DFT results

| Formula | Case | Method | Remark | Quadrupole coupling C_Q of ¹⁷O [MHz] |
|---|---|---|---|---|
| low-density a-InGaZnO4 model with ρ = 4.75 g·cm⁻³ | O atom (bonded to 1 Ga and 2 Zn; 3.33 Å from the defect) at interstitial H (charge +1; as a hydroxyl; nearest metals Ga at 2.4 Å, Zn at 2.5 Å, Zn at 2.7 Å, Zn at 2.7 Å and Zn at 3.2 Å) | HSE06 on r2SCAN geometries | such values missed their lab check; a learned potential made the glass | 5.73 |